Computed values

CoPt2Cu3 (Pmmm) by PBEsol -> total magnetic moment per atom 0.40 μ_B/atom
VCrFe (P4/nmm) by LAK (remark: doubtful) -> total magnetic moment per atom 0.52 μ_B/atom
CrRh2Te4 (C2/m), (100)-plane biaxial strain: -1% by BEEF-vdW -> total magnetic moment per atom 0.45 μ_B/atom
Li3GdSb2 (P-3m1) by PBEsol -> total magnetic moment per atom 1.17 μ_B/atom
CrIr3 (P6_3/mmc) by MVS -> total magnetic moment per atom 0.28 μ_B/atom
Fe3AlN4 (R3m) by PBEsol (remark: doubtful) -> total magnetic moment per atom 0.03 μ_B/atom
FeCoSi (Pnma), +2.4% biaxial strain in the (010) plane by HSE06 -> total magnetic moment per atom 1.22 μ_B/atom
GdAg2In (Pm-3m) by PBEsol -> total magnetic moment per atom 1.83 μ_B/atom
Fe3In2B2 (Cmmm), spins ferromagnetic by TM -> total magnetic moment per atom 0.65 μ_B/atom
Fe7Ni2 (P-3m1) by r2SCAN -> total magnetic moment per atom 2.38 μ_B/atom
VMnFeMg (P-43m) by r2SCAN (remark: doubtful) -> total magnetic moment per atom 1.03 μ_B/atom
CrMo2C2 (R-3m) by r2SCAN -> total magnetic moment per atom 0.41 μ_B/atom
KCdCrBr6 (P312), (0001)-plane biaxial strain: +0.5% by HLE17 -> total magnetic moment per atom 0.33 μ_B/atom
Fe2Rh5Pt (I4/mmm), +3% equibiaxial strain in (001), other strain components zero by PBEsol -> total magnetic moment per atom 0.98 μ_B/atom
FeCu12In3 (P4/mmm), +4.5% strain along [100], no Poisson relaxation by PBEsol -> total magnetic moment per atom 0.16 μ_B/atom
Be5Fe (F-43m), uniaxial strain ε = +3% along [001] by HSE12s -> total magnetic moment per atom 0.42 μ_B/atom
U2Cu2In (P4/mbm) by LDA (remark: not the ground state) -> total magnetic moment per atom 1.07 μ_B/atom
Sr2NiWO6 (I4/m), +2% uniaxial strain along [001] by mBJ -> total magnetic moment per atom 0.20 μ_B/atom
CrPt12Zn3 (P4/mmm), (001)-plane biaxial strain: -1% by PBEsol -> total magnetic moment per atom 0.12 μ_B/atom
Fe2CoNi3 (P2/m) by LDA -> total magnetic moment per atom 1.41 μ_B/atom
FeRu2Ga (Fm-3m), at 6 GPa by PBEsol -> total magnetic moment per atom 0.75 μ_B/atom
Mg2VO3 (Immm), uniaxial strain ε = +1% along [010] by PBEsol -> total magnetic moment per atom 0.00 μ_B/atom
CsCl-type CoSi (Pm-3m), +1.6% uniaxial strain along [001] by PBEsol -> total magnetic moment per atom 0.24 μ_B/atom
Zr2FeIr (P4/mmm) by r2SCAN -> total magnetic moment per atom 0.31 μ_B/atom
Ni2Co5Cu (Cmmm), on the lattice of Pt2Co5Cu by PBEsol -> total magnetic moment per atom 1.23 μ_B/atom
CrPt5 (Pm), +2.4% strain along [010], no Poisson relaxation by HSE06 -> total magnetic moment per atom 0.00 μ_B/atom
CaV2O4 (Fd-3m) by MN15 -> total magnetic moment per atom 0.57 μ_B/atom
Mn2NiMoO6 (R3), under an applied pressure of 2 GPa by HSE06 (remark: doubtful) -> total magnetic moment per atom 0.80 μ_B/atom
V2Pt3S4Se6 (P3m1), (0001)-plane biaxial strain: +1.5% by rev-vdW-DF2 -> total magnetic moment per atom 0.17 μ_B/atom
UAu4Al (F-43m) by rMS-RPBEl -> total magnetic moment per atom 0.48 μ_B/atom
Pb3MnBi2O9 (P-3m1), keeping the Ba3MnBi2O9 lattice by PBEsol -> total magnetic moment per atom 0.21 μ_B/atom
Zn2SbMn3O8 (R-3m) by HSE06 (remark: not the ground state) -> total magnetic moment per atom 1.00 μ_B/atom